crystal & space group & method & G_H [GPa] & Young's modulus (Voigt–Reuss–Hill average) [GPa] & second-order elastic constant C11 [GPa] & second-order elastic constant C12 [GPa] & second-order elastic constant C13 [GPa] & second-order elastic constant C33 [GPa] \\
\hline
Cr₅Al₂C₃ & R3̄m & SevenNet-l3i5 (machine-learned potential) & 69.11 & 185.8 & 274.1 & 150.7 & 155.2 & 329.9 \\
MgPd₅Cu₂ & I4/mmm & PET-MAD-S 1.6 (machine-learned potential) & 44.74 & 121.4 & 191.6 & 96.04 & 134.3 & 158.9 \\